bulk crystalline TiO2 (P42/mnm), etch reaction TiO2(s) + 4 CF3COOH(g) → Ti(CF3COO)4(g) + 2 H2O(g)
functional: HSE06-D3(BJ)//r2SCAN+rVV10
remark: only r2SCAN+rVV10 has a lab check's verdict
overall energy of reaction per atom etched: 1.34 eV

AlN (10-10) surface, otherwise clean, reaction H* + H* → H2(g) (recombinative desorption) at two bonded surface atoms (Al-H and N-H), in-plane supercell area 1.23 nm²
functional: transition-state theory on HSE06-D3(BJ)//r2SCAN+rVV10
remark: r2SCAN+rVV10 missed its lab check on barriers
lg(k/s⁻¹) at 1100 °C: 6.5
lg(k/s⁻¹) at 1350 °C: 7.5
lg(k/s⁻¹) at 1600 °C: 8.3